First-principles data

[LAK on r2SCAN geometries] non-crystalline Ga-Zn oxide of metal composition Ga:Zn = 2:1, Zn atom (bonded to 4 O at 1.93 to 2.06 Å), quenched sample no. 1, free of defects (remark: such values missed their lab check; a learned potential made the glass): quadrupole coupling C_Q of ⁶⁷Zn = 16.1 MHz
[DD-PBE0] missing oxygen atom in amorphous In-Ga-Zn oxide with In, Ga and Zn in the atomic ratio 2:1:2, averaged over samples (remark: a learned potential made the glass; not checked against measurements): transition level below conduction band (+2/0, between each charge's most stable site) = 0.07 eV
[transition-state theory on HSE06-D3(BJ)//r2SCAN+rVV10] amorphous SiO2 with 4.1 OH per nm², reaction O-H* + Hf(MeCp)2Me(OMe) → O-Hf(MeCp)2Me* + MeOH (Hf(MeCp)2Me(OMe) = methoxo(methyl)bis(methylcyclopentadienyl)hafnium) at a full inhibitor layer of trimethoxy(propyl)silane (bound by Si(nPr)(OMe)3 + H* → SiC5H13O2* + CH4O; 2.8 per nm²), less one molecule per cell,, 1.45 nm² cell, gas at 10 Pa (remark: not checked against measurements; a spectator ligand has slipped on or left its metal; one patch of a glass that a learned potential made; the slab has a lower form; with estimated vibrations): log10 of the net rate per site in s⁻¹, ignoring competing reactions (150 °C) = -6.0, log10 of the net rate per site in s⁻¹, ignoring competing reactions (250 °C) = -5.8, log10 of the net rate per site in s⁻¹, ignoring competing reactions (350 °C) = -5.6
[HSE06 ΔSCF on r2SCAN+rVV10 geometries] fluorinated monoclinic HfO2(-111), with 18.3 F per nm², surface Hf atom (bonded to 3 O and 4 F, and to S of the adsorbate; 2.1 Å below the adsorbate-free surface's top heavy atom) beside intact adsorbed EtSH, coverage 0.76 per nm² (remark: its lab check passed, but had no case like this; the surface is metastable, as it has a lower form; a bond of the surface opens; less sure for a transition metal in a compound): core-level Hf 4f7/2 binding-energy shift (relative to the substrate's own line) = 0.88 eV
[r2SCAN+rVV10] hafnium-doped wurtzite Al₀.₇₅Sc₀.₂₅N (18.8% of the cation sites) with 6.25% compensating cation vacancies, σ = 0, single SQS configuration, Al₂₄Sc₁₂Hf₉N₄₈ (remark: the same calculation in HSE06 missed its lab check): calculated band gap (counting any defect levels) = 2.29 eV
[r2SCAN meta-GGA] amorphous In-Ga-Zn oxide (In:Ga:Zn = 1:3:2), In atom (neighbours O at 2.01, 2.04, 2.06 and 2.12 Å; nearest metal Ga at 3.21 Å), defect-free, quenched sample 1 (remark: not checked against measurements; a learned potential made the glass): initial-state In 1s binding-energy shift (relative to its element's mean in the defect-free film) = 0.05 eV
[HSE06 (partly with r2SCAN force constants) + T-matrix and Boltzmann transport] AlAs, substitutional tantalum impurity at the aluminum site, defect conc. 1E20/cm³, zero charge, 2 unpaired e⁻ (remark: the same calculation in r2SCAN missed its lab check; leaves out scattering by the defect's spin or reorientation): mean phonon-defect scattering rate (0.5 THz) = 0.089 ns⁻¹, mean phonon-defect scattering rate (1 THz) = 2.3 ns⁻¹, mean phonon-defect scattering rate (1.5 THz) = 49 ns⁻¹, mean phonon-defect scattering rate (2 THz) = 190 ns⁻¹, mean phonon-defect scattering rate (3 THz) = 67 ns⁻¹, mean phonon-defect scattering rate (4 THz) = 54 ns⁻¹
[r2SCAN + T-matrix and Boltzmann transport] wurtzite ZnO (P63mc), P on Zn's site, charge +3, no free-carrier scattering, 1e20 defects/cm³, averaged over directions (remark: this method missed its lab check on dopants that give free carriers; the defect's scattering is probably a little low): lattice thermal conductivity at 300 K (free paths limited by boundaries to 20 nm) = 7.11 W/(m K), lattice thermal conductivity at 300 K (free paths limited by boundaries to 100 nm) = 11.1 W/(m K), lattice thermal conductivity at 300 K (free paths limited by boundaries to 1000 nm) = 16.5 W/(m K)
[DFT (PBEsol)] layered hexagonal (held flat) AlN with Sc on 16.7% of the cation sites, clamped to the wurtzite phase's (0001) plane at -3% biaxial strain, one quasi-random Al40Sc8N48 cell (remark: the same calculation in HSE06 missed its lab check): calculated band gap (counting any defect levels) = 2.08 eV
[ωB97M-V//ωB97X-D3(BJ)] gas-phase DEA reaction MoClBr₃ + e⁻ → MoClBr₂ + Br⁻ (remark: not checked against measurements): thermochemical threshold energy at 0 K = -0.59 eV
[r2SCAN + transition-state theory with r2SCAN vibrations] CuAl (C2/m), 0.2 at.% excess Cu, cell with β = 125° (remark: this method missed its lab check on diffusion in compounds; leaves out a mechanism that could be faster; a lower path may exist): Arrhenius activation energy at 300 °C of the net-transport (not tracer) diffusivity of whole formula units (along c) = 1.97 eV, log10 of the net-transport (not tracer) diffusivity of whole formula units in cm²/s at 100 °C (along c) = -27.4, log10 of the net-transport (not tracer) diffusivity of whole formula units in cm²/s at 300 °C (along c) = -18.1, log10 of the net-transport (not tracer) diffusivity of whole formula units in cm²/s at 400 °C (along c) = -15.5, prefactor of the net-transport (not tracer) diffusivity of whole formula units (along c) = 0.2 cm²/s, activation volume of the net-transport (not tracer) diffusivity of whole formula units (along c) = 0.60 atomic volumes
[LAK on r2SCAN geometries] amorphous phase of InGaZnO₄ (270 K/ps quench), Ga atom (with a share of the trapped electrons; neighbours O at 1.87, 1.93 and 2.06 Å; nearest metal In at 2.85 Å; 1.55 Å from the defect) at an O vacancy (charge 0; the missing O was bonded to 2 In, 1 Ga and 1 Zn; nearest metals Ga at 1.5 Å, Zn at 2.2 Å, In at 2.3 Å, In at 2.8 Å and Ga at 3.3 Å) (remark: such values missed their lab check; a learned potential made the glass): quadrupole coupling C_Q of ⁷¹Ga = 24.3 MHz, field-gradient asymmetry η = 0.20
[r2SCAN+rVV10] a 3-atom Al cluster on monolayer WS2, lowest heaped or upright form: shortest Al-Al distance within the cluster = 2.54 Å, shortest distance to a surface S atom = 2.42 Å, net Bader charge on the cluster = 0.79 e, net Hirshfeld spin moment on the cluster = 0.7 μB, adhesion energy against the free cluster frozen in this shape (positive if bound) = 0.96 eV
[r2SCAN+rVV10//rev-vdW-DF2] chain-C6 adsorbed on Si-terminated CoSi2(111), chain-C6: a chain of bare carbon atoms (remark: the same calculation in rev-vdW-DF2 missed its lab check; the surface itself rearranges): formation energy (against CH4(g) and H2(g)) = 12.68 eV
[r2SCAN-D4//PBE0-D3(BJ)] gas-phase reaction InH2(OEt) → InH3 + MeCHO (remark: not checked against measurements; the saddle lies below the separated products): activation enthalpy at 298 K (one step) = 91.7 kJ/mol
[a mean-field microkinetic model on rev-vdW-DF2 (worse than guessing on published processes)] thermal atomic layer deposition of RhAl from RhCl₃, followed by AlI₃ and then H₂, on the mixed Al/Rh-terminated RhAl(110) surface, doses: 10 Pa for 2 s then 100 Pa for 10 s then 100 Pa for 10 s, with 5 s purges (remark: this model missed its lab check; growth from the precursor alone may be false; saturation is unsure, as dense layers rebuild the surface; rests on which adsorbates are assumed to crowd each other; by-products leave only because the model's crowding weakens their binding; near this end, growth may be false, as a reactant would probably just condense): lowest temperature of the ALD window (scanned from 50 to 400 °C) = 150 °C, highest temperature of the ALD window (scanned from 50 to 400 °C) = 175 °C